DFT results

Calculations on a surface Ta atom (bonded to H and 3 N, and to 2 C and S of the adsorbate; 0.1 Å above the adsorbate-free surface's top heavy atom) beside reacted EtSH (split into C2H5 (on Ta), S (on Ta) and H (on Ta)) on bare θ-TaN(0001), ending in Ta (θ = 1.12 nm⁻²) with PBEsol ΔSCF on r2SCAN+rVV10 geometries (remark: its lab check passed, but had no case like this; the surface is metastable, as it has a lower form; other products may be lower) yield a XPS chemical shift of Ta 4f7/2 from the substrate component of -0.16 eV.